At the MACE-MPA-0 (machine-learned potential) level, Ga7P4Sb3 (space group R3m) shows a volume of 24.5 Å³/atom. At the DFT (PBEsol) level, a 2D form of PtVSe2Te2 shows a mean distance to the nearest neighbour of 2.515 Å, a height between the outermost atoms of 3.563 Å, a lattice constant a of 3.605 Å, a lattice constant b of 6.006 Å and a mean distance from the V site to its 8 nearest neighbours of 2.692 Å. At the r2SCAN meta-GGA level, Ti2Ta3V3 (space group Immm) shows a volume of 16.1 Å³/atom. According to DFT (PBEsol), NiAuBaF6 (space group C2) (remark: doubtful: the cells may be in different spin or electronic states, so their differences needn't come from the stated change) has a magnetic moment of 0.11 μB/atom.